| formula | system | theory | remark | log10(r_Mo(110) / r_bare HfO2), lower limit, at 150 °C | upper limit of log10 of the uptake rate on Mo(110) over that on bare HfO2 at 150 °C |
|---|---|---|---|---|---|
| bare Mo(110) against bare a-HfO2 | initial uptake of bis(ethylbenzene)molybdenum with no inhibitor, precursor pressure of 10 Pa | transition-state theory on optB88-vdW//r²SCAN+rVV10 (no better than guessing on published processes) | r2SCAN+rVV10 missed its lab check on sticking probabilities; first steps on ideal surfaces, not a film's selectivity; one patch of a glass that a learned potential made; the limits are for a further step that takes 1 s or no time; this approach missed its lab check on selectivity; uptake on Mo(110) may be too high; uptake on bare HfO2 is rough | 0.0 | 8.1 |